## keatite (O2Si), As substitutional on Si (site 1 of 2), site fraction 1/12
N12 results
total spin moment per cell: 1.001 μ_B
max. atomic spin moment ms: 0.247 μ_B

## Pb2CdS3 in Immm, neutral S vacancy (site 2 of 2), 30-atom cell, from the pure elements
PET-OMAD-S (machine-learned potential) results
ΔEf: 2.11 eV

## trigonal AgMnSe2 (11-20) surface in P-3m1, t_film = 3.8 Å
DFT (PBEsol) results
total magnetic moment per atom: 1.00 Bohr magnetons per atom

## Hf4SSe9Ti, neutral Ti on the Hf site (site 2 of 4) in a sheet, 30-atom simulation cell
DFT-LDA results
VBM depth below vacuum: 5.78 eV

## orthorhombic Fe2Ga3Mn in Cmmm, Zn substitutional on Fe, site fraction 1/12
HSE06 hybrid DFT results
electronic DOS in a window of about ±0.4 eV centered on the Fermi energy: 0.250 states/eV per atom
spin polarisation of the electronic states near the Fermi level: 5.75 %
total spin moment per cell: 2.902 μ_B
max. atomic spin moment ms: 3.927 μ_B

## rhombohedral O6SbSr2Y (11-20) surface in R-3, t_film = 11.7 Å
HSE06 hybrid DFT results
VBM depth below vacuum: 6.62 eV

## In3AlAs2Sb2 in Pmm2, neutral As vacancy (next to 2 Al and 2 In), 32-atom cell
r2SCAN meta-GGA results
average outward displacement of the defect's nearest neighbors: -0.023 angstrom
maximum host-atom displacement Δr_max: 0.552 angstrom

## monoclinic Fe2MnNi3 (110) surface in C2/m, t_film = 9.3 Å
r2SCAN meta-GGA results
γ_surf: 2.17 J/m²

## trigonal MnO6PdPt in P312
rev-vdW-DF2 results
cell volume per atom: 11.3 Å^3/atom

## tetragonal AgBa2IrN in P4/mmm
DFT-LDA results
electronic DOS in a window of about ±0.4 eV centered on the Fermi energy: 0.402 states/eV per atom

## monoclinic Co7FeNi4 in Cm, Mn substitutional on Ni (next to 3 Co, 2 Fe and 7 Ni), site fraction 1/12
DFT (PBEsol) results
ΔE_sub: 0.34 eV

## hexagonal CuEuSb in P6_3/mmc, neutral Sb on the Cu site, relative to the pure elements, supercell of 24 atoms
HSE06 hybrid DFT results
remark: doubtful: it includes the strain energy of another functional's geometry
ΔEf: 1.98 eV

## rhombohedral PdRh2Ru (11-20) surface in R-3m, t_film = 8.0 Å
r2SCAN meta-GGA results
electronic DOS in a window of about ±0.2 eV centered on the Fermi energy: 1.275 states/eV per atom

## wurtzite MgSe in P63mc, Ir substituting for Mg, 2.78% Ir
DFT (PBEsol) results
total spin moment per cell: 3 μ_B
max. atomic spin moment ms: 1.493 μ_B

## Heusler InMgNi2 (110) surface in Fm-3m, t_film = 4.3 Å
PBEsol+DMFT results
max. long-lived d moment (PM state): 0.090 μ_B
largest instantaneous d-electron local moment: 0.935 μ_B
quasiparticle mass enhancement 1/Z: 1.418

## monoclinic AlAs2Ga3N2 in Pm
r2SCAN meta-GGA results
unit-cell parameter a: 5.982 angstrom
b: 3.546 angstrom
lattice parameter c: 6.194 angstrom